Crystal, Symmetry, Theory, Remark, Ba₂LaNbO₆–Ca₂LaNbO₆ mixing energy (C2/m endmembers as reference) [meV per atom]
BaCaLaNbO₆, "Cm, #8", DFT (PBEsol), doubtful: the cell and its end members may not have kept one structure, 11.96